Q: What does r2SCAN give for Rh3Si2 (space group P-3m1, #164)?
A: The lowest optical phonon at the zone centre (negative if imaginary) is 176.4 cm⁻¹.

Q: What does SevenNet-0 (machine-learned potential) give for MgGe3Zn2O6 (space group P3m1, #156)?
A: The lowest optical phonon at the zone centre (negative if imaginary) is -100.4 cm⁻¹.

Q: What does MACE-MPA-0 (machine-learned potential) give for MnB2ZrO6 (space group R-3, #148)?
A: The lowest optical phonon at the zone centre (negative if imaginary) is 135.5 cm⁻¹.

Task: estimate the PBE result for Ca2Ta2O7 (space group Fd-3m, #227).
Answer: lowest optical phonon at the zone centre (negative if imaginary) 50.82 cm⁻¹, mean electronic relative permittivity 4.901, long-wavelength refractive index (mean over directions) 2.214 and birefringence (extraordinary less ordinary index) 0.000

Task: estimate the PBEsol result for ilmenite-type LiAsO3 (space group R-3).
Answer: lowest optical phonon at the zone centre (negative if imaginary) 199.9 cm⁻¹, mean electronic relative permittivity 3.617, long-wavelength refractive index (mean over directions) 1.902 and birefringence (extraordinary less ordinary index) -0.227

Task: estimate the AM05 result for MoAg (space group P4/mmm, #123).
Answer: lowest optical phonon at the zone centre (negative if imaginary) 135.6 cm⁻¹

Q: What does rigid-ion Morse (force field) give for ordered Mg0.5Zn0.5O (space group Pmn21, #31) (uniaxial [001] strain of -0.8%)?
A: The lowest optical phonon at the zone centre (negative if imaginary) is 70.62 cm⁻¹.

Task: estimate the GFN1-xTB (tight binding) result for Ge3Si (space group R-3m).
Answer: lowest optical phonon at the zone centre (negative if imaginary) 45.56 cm⁻¹

Task: estimate the PBE result for Cd2STe (space group P-4m2) (+1% biaxial strain in the (110) plane).
Answer: lowest optical phonon at the zone centre (negative if imaginary) 41.81 cm⁻¹

Q: What does PET-OMat-S+D3(BJ) (machine-learned potential) give for ordered BiScSe1.5Te1.5 (space group Cm, #8)?
A: The lowest optical phonon at the zone centre (negative if imaginary) is 31.97 cm⁻¹.

Task: estimate the PBE result for hcp Ru (space group P63/mmc) (-1.5% biaxial strain in the (10-10) plane).
Answer: lowest optical phonon at the zone centre (negative if imaginary) 196.7 cm⁻¹

Task: estimate the r2SCAN result for VNbC2 (space group P-6m2, #187) (-3% biaxial strain parallel to (0001)).
Answer: lowest optical phonon at the zone centre (negative if imaginary) 202.2 cm⁻¹

Q: What does PET-MAD-S 1.6 (machine-learned potential) give for hexagonal LaCl3 (space group P63/m, #176)?
A: The lowest optical phonon at the zone centre (negative if imaginary) is 84.53 cm⁻¹.

Q: What does MACE-MPA-0 (machine-learned potential) give for TaV2CN2 (space group Amm2, #38)?
A: The lowest optical phonon at the zone centre (negative if imaginary) is 120.6 cm⁻¹.

Task: estimate the SevenNet-l3i5 (machine-learned potential) result for LiAlSn2O6 (space group Pmm2).
Answer: lowest optical phonon at the zone centre (negative if imaginary) -276.6 cm⁻¹

Q: What does PET-OMat-S (machine-learned potential) give for WMoNi5Ir (space group Amm2, #38)?
A: The lowest optical phonon at the zone centre (negative if imaginary) is 101.1 cm⁻¹.

Q: What does PET-OMAD-S (machine-learned potential) give for ordered Ge0.5SiSn0.5C (space group P3m1, #156)?
A: The lowest optical phonon at the zone centre (negative if imaginary) is 78.93 cm⁻¹.

Q: What does PBE+D3(BJ) give for HfTe2 (space group P-3m1, #164) (+2% biaxial (0001) strain at constant perpendicular cell length)?
A: The lowest optical phonon at the zone centre (negative if imaginary) is 95.98 cm⁻¹.

Q: What does SevenNet-l3i5 (machine-learned potential) give for Al3Zn (space group Pm-3m, #221)?
A: The lowest optical phonon at the zone centre (negative if imaginary) is 81.73 cm⁻¹.

Q: What does LDA give for InBAs2 (space group P-4m2, #115)?
A: The lowest optical phonon at the zone centre (negative if imaginary) is 74.06 cm⁻¹.

Q: What does PBE give for tetragonal SrC2 (space group I4/mmm) (+3% uniaxial strain along [001], other dimensions held)?
A: The lowest optical phonon at the zone centre (negative if imaginary) is 173.8 cm⁻¹.

Q: What does SevenNet-0 (machine-learned potential) give for Cd2AsCl (space group P3m1, #156)?
A: The lowest optical phonon at the zone centre (negative if imaginary) is 36.97 cm⁻¹.

Q: What does PET-OMAD-S+D3(BJ) (machine-learned potential) give for Al2SeS (space group P-6m2) (-2.25% biaxial strain in the (0001) plane)?
A: The lowest optical phonon at the zone centre (negative if imaginary) is 31.57 cm⁻¹.

Task: estimate the PBEsol result for ordered Sn0.5Si0.5O2 (space group I-4, #82).
Answer: lowest optical phonon at the zone centre (negative if imaginary) 119.8 cm⁻¹, mean electronic relative permittivity 2.632, long-wavelength refractive index (mean over directions) 1.622 and birefringence (extraordinary less ordinary index) 0.018

Task: estimate the PBEsol result for ScNbH2 (space group Pmmm, #47).
Answer: lowest optical phonon at the zone centre (negative if imaginary) 146.7 cm⁻¹

Q: What does PBEsol give for cubic Rb2PtI6 (-1.5% biaxial strain parallel to (001)) (remark: doubtful: the smearing may have much effect on the result)?
A: The lowest optical phonon at the zone centre (negative if imaginary) is -27.48 cm⁻¹.

Task: estimate the PET-OMat-S (machine-learned potential) result for In2GaAs3 (space group Imm2).
Answer: lowest optical phonon at the zone centre (negative if imaginary) 51.21 cm⁻¹

Task: estimate the r2SCAN result for Sc3Tl (space group Pm-3m, #221).
Answer: lowest optical phonon at the zone centre (negative if imaginary) 116.9 cm⁻¹

Task: estimate the PBEsol result for InAlCdO4 (space group R3m, #160).
Answer: lowest optical phonon at the zone centre (negative if imaginary) 68.43 cm⁻¹

Q: What does MACE-MPA-0+D3(BJ) (machine-learned potential) give for KAuTe5 (space group Ibam, #72) (remark: doubtful: it relaxed to a cell whose proportions differ from the given one's by over 8%)?
A: The lowest optical phonon at the zone centre (negative if imaginary) is -27.03 cm⁻¹.

Q: What does r2SCAN+D4 give for ordered In0.5Ga0.5N (space group P-4m2, #115) (-0.5% biaxial strain parallel to (001))?
A: The lowest optical phonon at the zone centre (negative if imaginary) is 150.0 cm⁻¹.

Task: estimate the SevenNet-0 (machine-learned potential) result for Ca6O4SeS (space group P-3m1).
Answer: lowest optical phonon at the zone centre (negative if imaginary) 64.31 cm⁻¹